- the aqueous cleavage of the Si-Si bond of SiH2-SiH2 in the ring SiH2(SiH2)3 (a cluster model of amorphous silicon) by water, 3 further explicit waters, in pure water, direct path with no adduct: LC-ωPBE-D3(BJ)/SMD//B3LYP-D4 (remark: this method missed its lab check) activation free energy at 25 °C (largest rise from the reactants or any earlier minimum) 105.7 kJ mol⁻¹, base-10 logarithm of the per-bond Eyring rate (s⁻¹) in neat water at 25 °C -5.7
- initially clean monoclinic HfO$_{2}$(-111) with 5.3 × 10¹⁴ O atoms per cm² replaced, each by 2 Cl atoms, 1.31 nm² supercell: r2SCAN+rVV10 (remark: a rebuilt layer, which a real surface needn't reach) mean Bader charge before modification of surface Hf bonded to 1 Cl of the added atoms 2.70 e, q_Hf from Bader analysis, averaged over surface Hf with 1 bonded added Cl, after modification 2.68 e, mean Hf–O back-bond length before modification, for back bonds that stay intact, surface Hf bonded to 1 of the added Cl 2.134 Å, average length of the unbroken Hf–O back bonds after surface modification, for surface Hf atoms with 1 added Cl attached 2.123 Å